Simulation summary

- brannerite-type ZnV$_2$O$_6$ in C2/m, No. 12: DD-r2SCANH with spin-orbit coupling excess of the least direct gap over the band gap by DD-r2SCANH 0.05 eV
- RbCdSb in P$\bar{6}$m2, No. 187: HSE06 calculated least direct gap 0.76 eV
- Cs$_2$NaTlF$_6$ in Fm$\bar{3}$m, No. 225: r2SCAN volume 18.2 Å³ per atom
- Na$_4$SrP$_2$ in R$\bar{3}$m, No. 166, start: r²SCAN: GW (G0W0 from r2SCAN) calculated band gap 1.96 eV
- CsSc$_3$Bi$_2$Te$_2$ in R$\bar{3}$m, No. 166: r2SCAN+rVV10 net magnetic moment 0.00 μB per atom
- Li$_2$Cu$_2$TiS$_4$ in I$\bar{4}$2m, No. 121: HSE06 calculated least direct gap 2.91 eV, density 3.05 g/cm³, energy above competing phases -1 meV/atom
- K$_4$Zr$_3$Se$_{14}$ in C2/c, No. 15: r2SCAN+rVV10 formation energy -1.16 eV per atom
- RbLiWO$_4$ in P6$_3$, No. 173: r2SCAN net magnetic moment 0.00 μB per atom